Calculated properties

G0W0@ωB97X-D3(BJ)//ωB97X-D3(BJ) predicts that gaseous Mg(tBu)2 (name: bis(tert-butyl)magnesium) (remark: not checked against measurements) has an ionisation energy of occupied level 8, counted from the highest, degenerate levels grouped of 17.5 eV, an ionisation energy of occupied level 9, counted from the highest, degenerate levels grouped of 21.9 eV and an ionisation energy of occupied level 10, counted from the highest, degenerate levels grouped of 24.6 eV. G0W0@ωB97X-D3(BJ)//ωB97X-D3(BJ) predicts that gaseous Te(NH2)(NEt2) (name: amido(diethylamido)tellurium) (remark: not checked against measurements) has an ionisation energy of occupied level 8, counted from the highest, degenerate levels grouped of 13.8 eV, an ionisation energy of occupied level 9, counted from the highest, degenerate levels grouped of 14.5 eV, an ionisation energy of occupied level 10, counted from the highest, degenerate levels grouped of 15.4 eV, an ionisation energy of occupied level 11, counted from the highest, degenerate levels grouped of 15.8 eV, an ionisation energy of occupied level 12, counted from the highest, degenerate levels grouped of 16.1 eV and an ionisation energy of occupied level 13, counted from the highest, degenerate levels grouped of 16.5 eV. G0W0@ωB97X-D3(BJ)//ωB97X-D3(BJ) predicts that gaseous ZnF(NH2) (name: amidofluorozinc) (remark: not checked against measurements) has an ionisation energy of occupied level 8, counted from the highest, degenerate levels grouped of 26.5 eV and an ionisation energy of occupied level 9, counted from the highest, degenerate levels grouped of 34.7 eV. G0W0@ωB97X-D3(BJ)//ωB97X-D3(BJ) gives gaseous GaMe2Br (name: bromodimethylgallium) (remark: not checked against measurements) an ionisation energy of occupied level 8, counted from the highest, degenerate levels grouped of 22.4 eV, an ionisation energy of occupied level 9, counted from the highest, degenerate levels grouped of 23.3 eV and an ionisation energy of occupied level 10, counted from the highest, degenerate levels grouped of 26.4 eV. G0W0@ωB97X-D3(BJ)//ωB97X-D3(BJ) gives gaseous SbH2(NEt2) (name: (diethylamido)dihydridoantimony) (remark: not checked against measurements) an ionisation energy of occupied level 8, counted from the highest, degenerate levels grouped of 13.6 eV, an ionisation energy of occupied level 9, counted from the highest, degenerate levels grouped of 14.4 eV, an ionisation energy of occupied level 10, counted from the highest, degenerate levels grouped of 15.5 eV, an ionisation energy of occupied level 11, counted from the highest, degenerate levels grouped of 16.0 eV, an ionisation energy of occupied level 12, counted from the highest, degenerate levels grouped of 17.7 eV and an ionisation energy of occupied level 13, counted from the highest, degenerate levels grouped of 19.6 eV. G0W0@ωB97X-D3(BJ)//ωB97X-D3(BJ) gives gaseous AlFBr2 (name: dibromofluoroaluminium) (remark: not checked against measurements) an ionisation energy of occupied level 8, counted from the highest, degenerate levels grouped of 24.7 eV and an ionisation energy of occupied level 9, counted from the highest, degenerate levels grouped of 36.7 eV. G0W0@ωB97X-D3(BJ)//ωB97X-D3(BJ) predicts that gaseous CCl3Br (name: bromotrichloromethane) (remark: not checked against measurements) has an ionisation energy of occupied level 8, counted from the highest, degenerate levels grouped of 20.3 eV, an ionisation energy of occupied level 9, counted from the highest, degenerate levels grouped of 25.4 eV, an ionisation energy of occupied level 10, counted from the highest, degenerate levels grouped of 26.0 eV and an ionisation energy of occupied level 11, counted from the highest, degenerate levels grouped of 29.5 eV. G0W0@ωB97X-D3(BJ)//ωB97X-D3(BJ) predicts that gaseous AlCl2(dmae) (name: dichloro(2-dimethylaminoethoxo)aluminium) (remark: not checked against measurements) has an ionisation energy of occupied level 8, counted from the highest, degenerate levels grouped of 13.7 eV, an ionisation energy of occupied level 9, counted from the highest, degenerate levels grouped of 13.8 eV, an ionisation energy of occupied level 10, counted from the highest, degenerate levels grouped of 14.0 eV, an ionisation energy of occupied level 11, counted from the highest, degenerate levels grouped of 14.5 eV, an ionisation energy of occupied level 12, counted from the highest, degenerate levels grouped of 15.2 eV and an ionisation energy of occupied level 13, counted from the highest, degenerate levels grouped of 15.4 eV. G0W0@ωB97X-D3(BJ)//ωB97X-D3(BJ) predicts that gaseous SnCl2(NH2)2 (name: diamidodichlorotin) (remark: not checked against measurements) has an ionisation energy of occupied level 8, counted from the highest, degenerate levels grouped of 17.0 eV, an ionisation energy of occupied level 9, counted from the highest, degenerate levels grouped of 17.3 eV, an ionisation energy of occupied level 10, counted from the highest, degenerate levels grouped of 24.6 eV, an ionisation energy of occupied level 11, counted from the highest, degenerate levels grouped of 25.1 eV, an ionisation energy of occupied level 12, counted from the highest, degenerate levels grouped of 26.8 eV and an ionisation energy of occupied level 13, counted from the highest, degenerate levels grouped of 27.1 eV. G0W0@ωB97X-D3(BJ)//ωB97X-D3(BJ) predicts that gaseous Bi(SiH3)3 (name: tris(silyl)bismuth) (remark: not checked against measurements) has an ionisation energy of occupied level 8, counted from the highest, degenerate levels grouped of 19.5 eV. G0W0@ωB97X-D3(BJ)//ωB97X-D3(BJ) predicts that gaseous InBr3(CO) (name: tribromo(carbonyl)indium) (remark: not checked against measurements) has an ionisation energy of occupied level 8, counted from the highest, degenerate levels grouped of 21.1 eV, an ionisation energy of occupied level 9, counted from the highest, degenerate levels grouped of 23.6 eV, an ionisation energy of occupied level 10, counted from the highest, degenerate levels grouped of 24.1 eV, an ionisation energy of occupied level 11, counted from the highest, degenerate levels grouped of 26.0 eV, an ionisation energy of occupied level 12, counted from the highest, degenerate levels grouped of 26.1 eV and an ionisation energy of occupied level 13, counted from the highest, degenerate levels grouped of 37.4 eV. G0W0@ωB97X-D3(BJ)//ωB97X-D3(BJ) gives gaseous Zn(SiH3)2 (name: bis(silyl)zinc) (remark: not checked against measurements) an ionisation energy of occupied level 8, counted from the highest, degenerate levels grouped of 18.0 eV. G0W0@ωB97X-D3(BJ)//ωB97X-D3(BJ) gives gaseous MgCl(NCO) (name: chloro(isocyanato)magnesium) (remark: not checked against measurements) an ionisation energy of occupied level 8, counted from the highest, degenerate levels grouped of 28.2 eV and an ionisation energy of occupied level 9, counted from the highest, degenerate levels grouped of 33.3 eV. G0W0@ωB97X-D3(BJ)//ωB97X-D3(BJ) gives gaseous InCl3(py) (name: trichloro(pyridine)indium) (remark: not checked against measurements) an ionisation energy of occupied level 8, counted from the highest, degenerate levels grouped of 14.3 eV, an ionisation energy of occupied level 9, counted from the highest, degenerate levels grouped of 14.4 eV, an ionisation energy of occupied level 10, counted from the highest, degenerate levels grouped of 15.3 eV, an ionisation energy of occupied level 11, counted from the highest, degenerate levels grouped of 16.2 eV, an ionisation energy of occupied level 12, counted from the highest, degenerate levels grouped of 17.5 eV and an ionisation energy of occupied level 13, counted from the highest, degenerate levels grouped of 17.6 eV. G0W0@ωB97X-D3(BJ)//ωB97X-D3(BJ) gives gaseous InCl3 (name: indium trichloride) (remark: not checked against measurements) an ionisation energy of occupied level 8, counted from the highest, degenerate levels grouped of 26.7 eV and an ionisation energy of occupied level 9, counted from the highest, degenerate levels grouped of 26.9 eV. G0W0@ωB97X-D3(BJ)//ωB97X-D3(BJ) predicts that gaseous SnMe3(OiPr) (name: isopropoxotrimethyltin) (remark: not checked against measurements) has an ionisation energy of occupied level 8, counted from the highest, degenerate levels grouped of 14.3 eV, an ionisation energy of occupied level 9, counted from the highest, degenerate levels grouped of 14.9 eV, an ionisation energy of occupied level 10, counted from the highest, degenerate levels grouped of 15.3 eV, an ionisation energy of occupied level 11, counted from the highest, degenerate levels grouped of 16.4 eV, an ionisation energy of occupied level 12, counted from the highest, degenerate levels grouped of 18.9 eV and an ionisation energy of occupied level 13, counted from the highest, degenerate levels grouped of 22.1 eV.